First-principles data

Compound & Space group & Case & Theory & Remark & Result \\
\hline
amorphous oxide with a metal composition of In:Ga:Zn = 5:1:6 & - & In atom (bonded to 4 O; to 5 O without the defect; 2.42 Å from the defect) at an O vacancy holding two H (charge +2; as one H on metal and a hydroxyl; the missing O was bonded to 2 In and 1 Ga; nearest metals Ga at 1.8 Å, In at 2.3 Å, In at 2.4 Å, Zn at 3.4 Å and Zn at 3.7 Å) & DFT (r2SCAN) & such values missed their lab check, which had only other elements; a learned potential made the glass & quadrupole coupling C_Q of ¹¹⁵In -274 MHz; field-gradient asymmetry η 0.18 \\
first transition state for cleavage of the Si–O bond in the SiO$_{2}$ cluster model Si(OH)$_{3}$-OSiH$_{3}$ by HF$_{2}$⁻ in aqueous solution & - & 6 further explicit waters, etchant at 1 mol/L, associative path; at this point: Si-F forms & ωB97M-V/SMD//B3LYP-D4 & - & Si-O Wiberg bond order (bond to the leaving group) 0.63; intrinsic atomic orbital charge on the central Si 1.90 e; intrinsic atomic orbital charge on the leaving O -1.04 e; Si-F Wiberg bond order (forming bond) 0.22 \\
amorphous oxide with a metal composition of In:Ga:Zn = 2:1:3 & - & Ga atom (bonded to 4 O; 2.60 Å from the defect) at an O vacancy holding two H (charge +2; as one H on metal and a hydroxyl; the missing O was bonded to 1 Ga and 3 Zn; nearest metals Zn at 1.9 Å, Zn at 2.0 Å, Zn at 2.3 Å, Ga at 3.1 Å and Zn at 3.4 Å) & HSE06 on r2SCAN geometries & such values missed their lab check; a learned potential made the glass & quadrupole coupling C_Q of ⁷¹Ga -11.7 MHz \\
reaction Mo((CH3)3CN)2(N(CH3)2)2* → Mo((CH3)3CN)(N(CH3)2)2* + (CH3)3CN* on Si-terminated Mo3Si(110) & - & - & rev-vdW-DF2 & this method puts whole depositions too far uphill & reaction energy (each species adsorbed separately) -0.66 eV \\
polar o-phase (Pca21) HfO$_{2}$ (010) film with 6 layers of metal ions and vacuum on both sides & - & top and bottom surfaces each losing 1 O per 26 Å² cell and gaining 2 Cl per O lost, polar direction c & r2SCAN+rVV10 & not checked against measurements; the bare film is only metastable & energy change from the bare film (per O replaced by 2 Cl, taking up HCl and giving off H2O, negative if favorable) -1.657 eV; change in ionisation energy from the bare film (from the bulk band edge, mean of both faces) 1.06 eV \\
one Ta atom on free-standing pristine monolayer 1H-WSe2, at 4% biaxial tension & - & where it lands, in a periodic sheet of 81 atoms & HSE06+rVV10 on r2SCAN+rVV10 geometries & - & highest filled level relative to the vacuum (on the atom's side) -4.56 eV; lowest empty level relative to the vacuum (on the atom's side) -4.13 eV \\
SiMe4 adsorbed on bare rutile SnO2(110) & - & coverage 0.78 × 10¹⁴ cm⁻², molecular state & r2SCAN+rVV10 & - & deformation energy of the surface 0.11 eV; deformation energy of the adsorbate 0.18 eV; interaction energy of the deformed adsorbate and surface -1.46 eV; nonlocal dispersion term of the adsorption energy -0.46 eV \\
amorphous In-Ga-Zn oxide (In:Ga:Zn = 2:1:1) & - & O atom (bonded to 2 Ga and 1 Zn; 2.98 Å from the defect) at two interstitial H from a split H2 (charge 0; as one H on metal and a hydroxyl; the metals nearest to either H are In at 1.7 Å, Zn at 2.5 Å, Ga at 2.6 Å, In at 2.6 Å and Ga at 3.0 Å) & HSE06 on r2SCAN geometries & such values missed their lab check; a learned potential made the glass; the structure isn't a minimum in HSE06 & quadrupole coupling C_Q of ¹⁷O 4.45 MHz \\
gaseous W(SiMe3)F5 & - & name: pentafluoro(trimethylsilyl)tungsten & G0W0@ωB97X-D3(BJ)//ωB97X-D3(BJ) & not checked against measurements & binding energy of occupied level 19 (counted from the highest, with levels of like energy grouped) 18.0 eV; binding energy of occupied level 20 (counted from the highest, with levels of like energy grouped) 22.6 eV; binding energy of occupied level 21 (counted from the highest, with levels of like energy grouped) 23.5 eV; binding energy of occupied level 22 (counted from the highest, with levels of like energy grouped) 36.0 eV; binding energy of occupied level 23 (counted from the highest, with levels of like energy grouped) 36.9 eV \\
Si(111):CH$_{3}$ (one CH$_{3}$ bound to each first-layer Si) & - & etch step (*Si)3Si(CH3) + HF(g) + HF(g) → (*Si)3SiF + CH4(g) + HF(g) (HF replacing CH3, with a second HF as the proton's relay), 1.15 nm² supercell & HSE06-D3(BJ)//r2SCAN+rVV10 with a ωB97M-V cluster correction & not checked against measurements & co-adsorption energy of both molecules before reaction (negative if bound) -0.44 eV; reaction energy (from the separated reactants to the separated products) -1.37 eV; reaction energy (from the separated reactants to the adsorbed products, before desorption) -1.79 eV; desorption energy of both gaseous products 0.42 eV \\
the aqueous cleavage of the Si-N bond of Si(CH3)(OH)2-NHSiH3 (a cluster model of SiCN) by HF with HCl & - & 3 further explicit waters, etchant at 1 mol/L, its parts already together, associative path & PBE0-D3(BJ)/SMD//B3LYP-D4 & this method missed its lab check; in ωB97M-V/SMD it lies below a neighboring minimum, so is no barrier from that side & Gibbs energy of the second transition state relative to the separated reactants (Si-N breaks, 25 °C) -5.5 kJ/mol \\
cubic Ni$_{3}$Si & Pm$\bar{3}$m & Nb replacing Si, Δμ$_{i}$ ≤ 0 and vacancy E$_{f}$ ≥ 0 as the only bounds on the rich limits, no limits from other compounds & optB86b-vdW on r2SCAN geometries & not checked against measurements & solution energy (Ni-rich, Nb from bulk Nb) -0.91 eV; solution energy (Si-rich, Nb from bulk Nb) 0.90 eV \\
(0001) surface of α-quartz SiO$_{2}$ with 9.7 geminal silanols per nm², after 9.7 OH/nm² have been substituted by Cl & - & one impact of a neutral 50 eV Ar atom, normal incidence, b(Cl) = 1.93 Å and b(O) = 0.54 Å, with Cl 0.7 Å above and O 1.4 Å below the top, T$_{s}$ = 0 K, taken at maximum projectile force & r2SCAN molecular dynamics & one trajectory, not a mean & force on the projectile 39.7 eV/Å; distance from the projectile to the nearest O atom 1.42 Å; kinetic energy of the projectile 18.63 eV \\
amorphous As2Se3 & - & reaction Se-Se + HCl → Se-Cl + H-Se of one molecule with one Se-Se bond, at one 2.35 Å bond picked for a low transition state and for a low product, with the attacked Se bonded to 1 Se and 1 As, and the leaving Se to 1 Se and 1 As at an angle of 92° to the bond, in the product & r2SCAN+rVV10 & a learned potential made the glass & Bader charge of the attacked Se 0.05 e; Bader charge of the leaving Se -0.07 e; Bader charge of the molecule's Cl -0.45 e; Bader charge of the transferred H -0.06 e \\
Ti & P63/mmc & free-standing 0.76 nm thick (10-10) film, 6 atomic layers, both faces Ti-terminated and cut 0.85 Å above the next layer & RPBE on rescaled r2SCAN geometries & this method missed its lab check on elements' work functions; the relaxation wasn't fully converged & work function 3.70 eV \\
Nb_Co defect 4.3 Å beneath the Co/Si-terminated (100) surface of CoSi & - & - & rev-vdW-DF2 & - & height of Nb above the clean surface's top atoms -4.23 Å; displacement of Nb from the lattice site 0.12 Å; distance from Nb to the nearest Si 2.42 Å; distance from Nb to the nearest Co 2.68 Å; Bader charge of Nb 0.75 e; largest displacement of a host atom 0.28 Å \\
NbC & Fm-3m & Zr on Nb's site, rich limits set by the pure elements or spontaneous vacancies, ignoring other compounds & DFT (r2SCAN) & not checked against measurements & solution energy (Nb-rich, Zr from bulk Zr) -2.10 eV; solution energy (C-rich, Zr from bulk Zr) -2.16 eV \\
bare amorphous Al2O3 & - & one impact of a neutral 50 eV Ar atom, incident along the normal, on a line that passes 0.83 Å from O 1.5 Å below the top and 1.21 Å from Al 1.9 Å below the top, slab at 0 K, depths below the host's highest atom, negative above it & r2SCAN molecular dynamics & one trajectory, not a mean; a learned potential made the glass & kinetic energy of the slab (at 0.8 fs) 0.00 eV; kinetic energy of the slab (at 5 fs) 0.00 eV; kinetic energy of the slab (at 9.2 fs) 0.04 eV; kinetic energy of the slab (at 13.5 fs) 1.30 eV; kinetic energy of the slab (at 17.1 fs) 7.44 eV; kinetic energy of the slab (at 19.1 fs) 11.92 eV \\
single palladium adatom at an A-type step, with its square microfacet, on Au(111) & - & - & r2SCAN+rVV10 & this method missed its lab check on metal adatoms & adsorption energy at the step's foot, from the free atom (negative if bound) -4.077 eV \\
V_O+2F defect near the interface of Al$_{2}$O$_{3}$ on GaAs(001) with an Ga-terminated surface & - & 0.1 Å into the amorphous Al2O3 from interface 1, the upper cation-terminated (001) face of GaAs against Al2O3 & HISS & one site in one model; includes a wider rearrangement of the stack; a lower structure may be missing; not checked against measurements & binding energy (positive if bound) relative to 2 free F atoms (Fermi level at the VBM of GaAs) 7.15 eV; binding energy (positive if bound) relative to 2 free F atoms (Fermi level at mid-gap of GaAs) 8.77 eV \\
wurtzite GaN & P6$_{3}$mc & Al–Mn defect pair (Al$_\text{Ga}$–Mn$_\text{Ga}$), q = +1, S = 3/2, approximately C1 symmetry & PBEsol on HSE06 geometries & - & net spin on all the Al atoms 0.02 electrons; net spin on all the Ga atoms 0.13 electrons; net spin on all the Mn atoms 2.71 electrons; net spin on all the N atoms 0.15 electrons \\
cubic AuAl$_{2}$ & Fm$\bar{3}$m & Os replacing Au, Δμ$_{i}$ ≤ 0 and vacancy E$_{f}$ ≥ 0 as the only bounds on the rich limits, no limits from other compounds & RPBE on r2SCAN geometries & not checked against measurements & solution energy (Au-rich, Os from bulk Os) 0.36 eV; solution energy (Al-rich, Os from bulk Os) -0.90 eV \\
(111)-stacked superlattice of perovskite-structured BaTiO$_{3}$ and BaZrO$_{3}$ & - & 3 and 1 cation planes in turn, stress-free, space group Cm & r2SCAN+rVV10 & not checked against measurements; functionals give different space groups & largest displacement of O from its ideal site 0.09 Å \\
elementary step CH$_{2}$CF$_{2}$* + * → CHCF$_{2}$* + H* on Rh(100) & - & - & optB88-vdW//rev-vdW-DF2 & the same calculation in rev-vdW-DF2 missed its lab check & activation barrier from the adsorbed reactant 0.58 eV; energy of the transition state relative to the gas-phase reactant -0.83 eV \\
the second transition state in the aqueous oxidation of the Si-Si bond of SiH(SiH3)F-SiH3 (a cluster model of silicon) by H2O2 with NH3 & - & 3 further explicit waters, etchant at 1 mol/L, its parts already together, multistep oxidation; at this point: Si-O forms, Si-Si breaks, O-O breaks and 2 H transfers & ωB97M-V/SMD//B3LYP-D4 & - & Si-Si Wiberg bond order (bond to the leaving group) 0.69; intrinsic atomic orbital charge on the central Si 0.93 e; intrinsic atomic orbital charge on the leaving Si 0.26 e \\
bare (111)-oriented Ir & - & band of the in-plane vibration of H bonded to three Ir (the lower in wavenumber of 2 such; one mode per cell) at the reacting site before the step SiH3* → SiH2* + H* (earlier: SiH4 dissociates at its bond to H), 1.0 nm² supercell & r2SCAN+rVV10 & such values missed their lab check in r2SCAN+rVV10; one H had left the Si atom beforehand, which the equation doesn't show & harmonic wavenumber 480 cm-1; harmonic wavenumber with D in place of H 341 cm-1 \\
decomposition of surface-bound MoCl$_{5}$ to surface-bound MoCl$_{4}$ and Cl on Mo(110) with 5.3 coadsorbed CO per nm² & - & 1.12 nm² surface supercell & RPBE//rev-vdW-DF2 & the clean surface's value is doubtful & energy of the transition state less that on the clean surface, both relative to the gas 0.85 eV \\
activated complex through which Sn(CH$_{3}$)$_{4}$ and GeH$_{4}$ exchange ligands in the gas phase to form SnH(CH$_{3}$)$_{3}$ and GeH$_{3}$CH$_{3}$ & - & singlet PES & ωB97X-D3(BJ) & - & Ge-C distance (forming bond) 2.33 Å; Ge-C Mayer bond order (forming bond) 0.51 \\
initially bare Ru(0001), then modified (added O: 1.3 per nm²) & - & recoil ejection of Ru from the surface, kick along the outward normal to the Ru atom, which has 9 Ru-Ru and 1 Ru-O bonds to the surface and lies 1.09 Å below the highest atom, 0.76 nm² cell at 0 K & PBEsol on r2SCAN geometries & the same calculation in r2SCAN missed its lab check on differences between elements' cohesive energies & frozen-atom removal energy (to take neutral Ru far away with every atom frozen) 10.05 eV \\
zinc-blende GaAs & F$\bar{4}$3m & Ta interstitial, charge +1, spin 1, about C3v symmetry, nucleus: As with 4 Ga at 2.38 to 2.46 Å, 5.08 Å from the atom with the most spin, mean of 3 alike & hybrid DFT (HSE06) & the isotropic part lacks core polarization; in a test radical the isotropic part was over 25% off the all-electron value & principal ⁷⁵As hyperfine value (smallest in size) 21.6 MHz; principal ⁷⁵As hyperfine value (middle in size) 21.6 MHz; principal ⁷⁵As hyperfine value (largest in size) 25.1 MHz \\
Si-H cleavage by OH⁻(aq) in Si(SiH$_{3}$)$_{3}$-H (cluster model for Si) & - & associative pathway, 4 additional explicit waters, etchant concentration 1 mol/L & r2SCAN-D4/SMD//B3LYP-D4 & this method missed its lab check; the change with temperature is unreliable & log10 of the Eyring rate per bond in s⁻¹ (80 °C, 1 mol/L of etchant) 1.8 \\
amorphous oxide with a metal composition of In:Ga:Zn = 3:1:1 & - & O atom (neighbours Ga at 1.85 Å (which has 4 O), Ga at 1.88 Å (5 O), Ga at 1.99 Å (5 O)), sample 7, generated by quenching, no defect introduced, smeared by 1 eV, energy axis anchored to the peak position measured for ZnO & LAK with a full core hole on r2SCAN geometries & such values missed their lab check; a learned potential made the glass & onset of the O K-edge absorption (where the cross-section reaches 0.25 Mb) 532.35 eV; centroid of the O K-edge absorption (over 528 to 548 eV) 538.99 eV; peak energy of the O K-edge absorption (1st of 3 peaks) 534.9 eV; peak energy of the O K-edge absorption (2nd of 3 peaks) 541.3 eV; peak energy of the O K-edge absorption (3rd of 3 peaks) 546.2 eV \\